orthorhombic AlGeO(BO3) (Pnma, No. 62), compare: mixture | RPBE | Eg (RPBE): 3.76 eV
cubic LiRuIn2 (Fm-3m, No. 225), compare: mixture | RPBE | Eg (RPBE): 0.00 eV